CaBiS$_{2}$Cl (C2/m), Sb$_{Bi}$ center, on 1 of 6 sublattice sites
functional: DFT-HSE06
theoretical largest E$_{g}$ near the Fermi energy: 2.795 eV
theoretical energy gap between occupied and unoccupied states: 2.795 eV

Ag$_{2}$SnSSe$_{2}$ (Cm)
functional: DFT-r2SCAN
lattice constant a: 7.355 Å
b: 12.66 Å
lattice parameter c: 6.855 Å

Pt5Pd4 (Immm), (001) surface, 5.8 Å film
functional: DFT-PBEsol
electron work function: 5.6 eV

UAsTe (P4/nmm), (100) surface, 6.1 Å film
functional: PET-OMat-S (machine-learned potential)
surface energy per unit area: 0.9 J m-2